| formula | space group | method | remark | result |
|---|---|---|---|---|
| Ca2CuGe3 | Fmmm | r2SCAN | - | σ<sub>abs</sub>/V for a small spherical nanoparticle in water at λ = 400–700 nm 10 μm²/μm³; σ<sub>abs</sub>/V for a small spherical nanoparticle in water at λ = 700–1350 nm 5.6 μm²/μm³ |
| LaPt<sub>3</sub>Si<sub>2</sub> | C2/m, monoclinic | r2SCAN | - | closest Pt–Si contact distance 2.40 angstrom; closest La–Pt contact distance 3.12 angstrom |
| MnFeSi | P3m1, trigonal | r2SCAN | metallic, and in good metals electrons carry most of the heat | bulk/shear modulus ratio 1.21; longitudinal wave speed c<sub>L</sub> 7.21 km s⁻¹; shear-wave speed c<sub>s</sub> 4.52 km s⁻¹; Debye sound velocity v<sub>D</sub> 4.97 km s⁻¹; Debye temperature 673 K; theoretical minimum κ<sub>L</sub> 1.9 W/(m K) |
| BaInAl | C2/m, monoclinic | r2SCAN | - | average Bader volume of Ba 29.2 Å^3; average Bader volume of In 34.0 Å^3; average Bader volume of Al 26.6 Å^3 |